At the GGA-PBEsol level, Yb-doped m-Hf0.5Zr0.5O2 (P21/c), 18.8 cat% Yb, with 4.69% compensating O vacancies (zero stress, one Hf13Zr13Yb6O61 special quasirandom structure (SQS)) shows an εr^S (static, mean) of 18.6, a smallest principal static relative permittivity, strain-clamped of 16.5, a middle eigenvalue of the static dielectric tensor at fixed strain of 18.8 and an ε_max^S (static, largest principal value) of 20.4. According to LDA, tetragonal P42/nmc Hf0.5Zr0.5O2 with Cd substituting 6.25% of the cation sites and charge-compensating vacancies on 3.12% of the O sites (zero stress, one Hf15Zr15Cd2O62 special quasirandom structure (SQS)) (remark: the same calculation in r2SCAN+rVV10 missed its lab check; the tetragonal cell is distorted, and is tetragonal only on average) has an εr^S (static, mean) of 38.5, a smallest principal static relative permittivity, strain-clamped of 24.8, a middle eigenvalue of the static dielectric tensor at fixed strain of 30.7 and an ε_max^S (static, largest principal value) of 60.1. According to LDA, tetragonal P42/nmc ZrO2 with Lu substituting 6.25% of the cation sites and charge-compensating vacancies on 1.56% of the O sites (in-plane cell vectors of the polar phase's (111) plane scaled by 0% biaxial strain, own orientation of lowest energy, one special quasi-random Zr30Lu2O63 cell) (remark: the same calculation in r2SCAN+rVV10 missed its lab check) has an εr^S (static, mean) of 36.6, an out-of-plane static permittivity at fixed strain, fourfold axis about 55° from the film normal of 34.6, a smallest principal static relative permittivity, strain-clamped of 22.2, a middle eigenvalue of the static dielectric tensor at fixed strain of 43.1 and an ε_max^S (static, largest principal value) of 44.5. At the LDA level, monoclinic (P21/c) ZrO2 with Ca on 6.25% of the cation sites and compensating vacancies on 3.12% of the O sites (stress-free, one quasi-random Zr30Ca2O62 cell) shows an εr^S (static, mean) of 18.9, a smallest principal static relative permittivity, strain-clamped of 16.2, a middle eigenvalue of the static dielectric tensor at fixed strain of 19.6 and an ε_max^S (static, largest principal value) of 20.8. At the r²SCAN+rVV10 level, Ti-substituted HfO2 with the tetragonal P42/nmc structure and an Ti cation fraction of 3.12% (zero stress, one Hf31TiO64 special quasirandom structure (SQS)) (remark: this method missed its lab check; functionals disagree widely) shows an εr^S (static, mean) of 74.5, a smallest principal static relative permittivity, strain-clamped of 17.2, a middle eigenvalue of the static dielectric tensor at fixed strain of 101.5 and an ε_max^S (static, largest principal value) of 104.8. According to LDA, TiO2 in the rutile structure with Pb on 2 of the Ti sites and vacancies on 2 of the O sites in 8 formula units (clamped single-domain crystal at 0 K, lowest-energy atomic arrangement found, optimized at zero stress, space group Cm, referred to ideal rutile axes a ≤ b) (remark: the same calculation in r2SCAN+rVV10 missed its lab check; the rutile cell is probably only metastable; the rutile cell is partly reconstructed; the cell is polar, so this may be a frozen ferroelectric's response; undoped rutile TiO2 comes out much too soft) has an average static permittivity ⟨εs⟩ of 54.0, a static dielectric tensor component εaa of 60.5, a static κ along the b axis of 60.5 and a static k value in the c direction of 41.1. At the r²SCAN level, monoclinic (P21/c) ZrO2 with Y on 12.5% of the cation sites, Ti on 6.25% of the cation sites and compensating vacancies on 3.12% of the O sites (stress-free, one quasi-random Zr26Y4Ti2O62 cell) shows an εr^S (static, mean) of 21.5, a smallest principal static relative permittivity, strain-clamped of 16.8, a middle eigenvalue of the static dielectric tensor at fixed strain of 21.5 and an ε_max^S (static, largest principal value) of 26.2. At the LDA level, Ce-substituted ZrO2 with the tetragonal P42/nmc structure and an Ce cation fraction of 12.5% (in-plane cell vectors of the polar phase's (111) plane scaled by +2% biaxial strain, own orientation of lowest energy, one special quasi-random Zr28Ce4O64 cell) (remark: the same calculation in r2SCAN+rVV10 missed its lab check) shows an εr^S (static, mean) of 56.2, an out-of-plane static permittivity at fixed strain, fourfold axis about 55° from the film normal of 30.5, a smallest principal static relative permittivity, strain-clamped of 21.9, a middle eigenvalue of the static dielectric tensor at fixed strain of 39.9 and an ε_max^S (static, largest principal value) of 106.7. According to r²SCAN, polar orthorhombic (Pca21) ZrO2 (-3% biaxial strain in the (011) plane of the film) (remark: not checked against measurements) has an εr^S (static, mean) of 24.9, an εzz^S (static, z along the film normal) of 26.7, an average high-frequency dielectric constant ε∞ of 5.06, an ε11^S (static, a = long axis) of 20.1, a b-axis static k value at fixed strain of 26.5 and a static relative permittivity εr along the polar c-axis at constant strain of 28.0. According to r²SCAN, Ca-doped m-Hf0.5Zr0.5O2 (P21/c), 3.12 cat% Ca, with 1.56% compensating O vacancies (in-plane cell vectors of the polar phase's (111) plane scaled by -1% biaxial strain, own orientation of lowest energy, one special quasi-random Zr16Hf15CaO63 cell) (remark: not checked against measurements; the monoclinic phase is strongly distorted) has an εr^S (static, mean) of 23.7, an εr,⊥ (static, clamped), long axis ~55° and twofold axis ~55° to the film's normal, normal within its acute angle of 21.6, an average high-frequency dielectric constant ε∞ of 4.64, a smallest principal static relative permittivity, strain-clamped of 16.3, a middle eigenvalue of the static dielectric tensor at fixed strain of 22.8 and an ε_max^S (static, largest principal value) of 32.1. At the r²SCAN+rVV10 level, monoclinic (P21/c) ZrO2 with Yb on 18.8% of the cation sites and compensating vacancies on 4.69% of the O sites (stress-free, one quasi-random Zr26Yb6O61 cell) (remark: the monoclinic phase is strongly distorted) shows an εr^S (static, mean) of 19.7, a smallest principal static relative permittivity, strain-clamped of 17.9, a middle eigenvalue of the static dielectric tensor at fixed strain of 19.8 and an ε_max^S (static, largest principal value) of 21.6. At the r²SCAN+rVV10 level, monoclinic (P21/c) ZrO2 with Ba on 3.12% of the cation sites and compensating vacancies on 1.56% of the O sites (clamped to the polar phase's (001) plane at 0% biaxial strain, in its own lowest orientation, one quasi-random Zr31BaO63 cell) (remark: not checked against measurements) shows an εr^S (static, mean) of 20.2, a static ε^S33 in the film frame, long axis along the normal and twofold axis in the plane of 17.0, an average high-frequency dielectric constant ε∞ of 4.90, a smallest principal static relative permittivity, strain-clamped of 16.6, a middle eigenvalue of the static dielectric tensor at fixed strain of 21.8 and an ε_max^S (static, largest principal value) of 22.0. At the HSE level, Pca2₁ Hf0.5Zr0.5O2 with 6.25% Ho on cation sites, compensated by vacancies on 1.56% of O sites (zero stress, one Hf15Zr15Ho2O63 special quasirandom structure (SQS)) shows an εr^S (static, mean) of 22.7, an ε11^S (static, a = long axis) of 19.6, a b-axis static k value at fixed strain of 24.0 and a static relative permittivity εr along the polar c-axis at constant strain of 24.6. According to LDA, monoclinic (P21/c) Hf0.5Zr0.5O2 with Sr on 3.12% of the cation sites and compensating vacancies on 1.56% of the O sites (clamped to the polar phase's (001) plane at -2% biaxial strain, in its own lowest orientation, one quasi-random Zr16Hf15SrO63 cell) (remark: not checked against measurements) has an εr^S (static, mean) of 17.7, a static ε^S33 in the film frame, long axis along the normal and twofold axis in the plane of 15.2, an average high-frequency dielectric constant ε∞ of 5.13, a smallest principal static relative permittivity, strain-clamped of 15.0, a middle eigenvalue of the static dielectric tensor at fixed strain of 18.6 and an ε_max^S (static, largest principal value) of 19.6. At the GGA-PBEsol level, Lu/Nb co-substituted HfO2 (monoclinic, P21/c) with cation fractions of 6.25% and 6.25%, respectively (zero stress, one Hf28Lu2Nb2O64 special quasirandom structure (SQS)) shows an εr^S (static, mean) of 19.1, a smallest principal static relative permittivity, strain-clamped of 15.5, a middle eigenvalue of the static dielectric tensor at fixed strain of 19.9 and an ε_max^S (static, largest principal value) of 22.0. At the GGA-PBEsol level, rutile TiO2 with 4 In for Ti and 4 Sb for Ti in 8 formula units (lowest arrangement found, stress-free, space group P-421m, the ideal rutile cell's axes a ≤ b, single domain at 0 K and fixed strain) (remark: the same calculation in r2SCAN+rVV10 missed its lab check; the gap is narrow, which makes responses unsure; undoped rutile TiO2 comes out much too soft) shows an average static permittivity ⟨εs⟩ of 13.5, a static dielectric tensor component εaa of 15.0, a static κ along the b axis of 15.0 and a static k value in the c direction of 10.4. At the r²SCAN+rVV10 level, tetragonal P42/nmc HfO2 with Ba substituting 3.12% of the cation sites and charge-compensating vacancies on 1.56% of the O sites (in-plane cell vectors of the polar phase's (111) plane scaled by +3% biaxial strain, own orientation of lowest energy, one special quasi-random Hf31BaO63 cell) (remark: this method missed its lab check; the tetragonal cell is distorted, and is tetragonal only on average) shows an εr^S (static, mean) of 25.5, an out-of-plane static permittivity at fixed strain, fourfold axis about 55° from the film normal of 23.0, a smallest principal static relative permittivity, strain-clamped of 19.0, a middle eigenvalue of the static dielectric tensor at fixed strain of 27.5 and an ε_max^S (static, largest principal value) of 29.9. According to LDA, Al/Ta co-substituted Hf0.5Zr0.5O2 (monoclinic, P21/c) with cation fractions of 12.5% and 12.5%, respectively (zero stress, one Hf12Zr12Al4Ta4O64 special quasirandom structure (SQS)) has an εr^S (static, mean) of 19.1, a smallest principal static relative permittivity, strain-clamped of 15.9, a middle eigenvalue of the static dielectric tensor at fixed strain of 20.0 and an ε_max^S (static, largest principal value) of 21.5. At the r²SCAN level, titanium-doped Hf0.5Zr0.5O2 in the polar Pca2_1 phase, Ti on 6.25% of cation sites ((001) film, biaxial strain ε = -3%, one quasi-random cation arrangement in a Hf15Zr15Ti2O64 cell) (remark: not checked against measurements) shows an εr^S (static, mean) of 22.9, an εzz^S (static, z along the film normal) of 24.9, an average high-frequency dielectric constant ε∞ of 5.03, an ε11^S (static, a = long axis) of 20.1, a b-axis static k value at fixed strain of 23.7 and a static relative permittivity εr along the polar c-axis at constant strain of 24.9. According to GGA-PBEsol, Pb-doped m-Hf0.5Zr0.5O2 (P21/c), 6.25 cat% Pb, with 3.12% compensating O vacancies (zero stress, one Hf15Zr15Pb2O62 special quasirandom structure (SQS)) has an εr^S (static, mean) of 20.8, a smallest principal static relative permittivity, strain-clamped of 17.4, a middle eigenvalue of the static dielectric tensor at fixed strain of 22.1 and an ε_max^S (static, largest principal value) of 22.9. At the r²SCAN+rVV10 level, monoclinic (P21/c) Hf0.5Zr0.5O2 with Mg on 3.12% of the cation sites and compensating vacancies on 1.56% of the O sites (clamped to the polar phase's (111) plane at +1% biaxial strain, in its own lowest orientation, one quasi-random Zr16Hf15MgO63 cell) (remark: not checked against measurements) shows an εr^S (static, mean) of 19.5, a static relative permittivity perpendicular to the film plane, strain held fixed, long axis inclined about 55° and twofold axis about 55° to the normal, the normal within the obtuse monoclinic angle of 21.0, an average high-frequency dielectric constant ε∞ of 4.83, a smallest principal static relative permittivity, strain-clamped of 17.2, a middle eigenvalue of the static dielectric tensor at fixed strain of 19.9 and an ε_max^S (static, largest principal value) of 21.4. At the LDA level, rutile TiO2 with 2 Al for Ti and 1 O vacancy in 8 formula units (lowest arrangement found, (101) film at 0% biaxial strain, space group Cm, the ideal rutile cell's axes, single domain at 0 K and fixed strain) (remark: the same calculation in r2SCAN+rVV10 missed its lab check; undoped rutile TiO2 comes out much too soft) shows an average static permittivity ⟨εs⟩ of 43.2, an out-of-plane ε(0) of 58.6, a static dielectric tensor component εaa of 31.3, a static κ along the b axis of 31.3 and a static k value in the c direction of 67.0. At the GGA-PBEsol level, rutile-type TiO2 with 1 substitutional Mg on the Ti sublattice and 2 interstitial H per 16-formula-unit cell (lowest-energy arrangement identified, unstressed, P1, a ≤ b in the ideal rutile setting, single-domain constant-strain response at 0 K) (remark: the same calculation in r2SCAN+rVV10 missed its lab check; the rutile cell can't hold a distortion that may lower it; a very soft mode makes the permittivity uncertain along one axis; functionals disagree over twofold along one direction; functionals disagree on whether it's polar; the cell is polar, so this may be a frozen ferroelectric's response; undoped rutile TiO2 comes out much too soft) shows an average static permittivity ⟨εs⟩ of 362, a static dielectric tensor component εaa of 133, a static κ along the b axis of 182 and a static k value in the c direction of 770. According to HSE, Ti-substituted ZrO2 with the tetragonal P42/nmc structure and an Ti cation fraction of 37.5% (zero stress, one Zr20Ti12O64 special quasirandom structure (SQS)) (remark: the same calculation in r2SCAN+rVV10 missed its lab check; the tetragonal cell is distorted, and is tetragonal only on average) has an εr^S (static, mean) of 43.6, a smallest principal static relative permittivity, strain-clamped of 21.5, a middle eigenvalue of the static dielectric tensor at fixed strain of 47.8 and an ε_max^S (static, largest principal value) of 61.6.